DFT results

tetragonal SnSi3 (No. 115), biaxially strained by +1.5% in the (001) plane, cell otherwise fixed
functional: GFN1-xTB (tight binding)
energy relative to the unstrained cell: 5.545 meV/atom
mean in-plane stress, positive in tension: 2.406 GPa

cubic boron arsenide, under uniaxial strain of +2.4% in the [111] direction
functional: GFN1-xTB (tight binding)
energy relative to the unstrained cell: 7.820 meV/atom
uniaxial stress, positive in tension: 7.855 GPa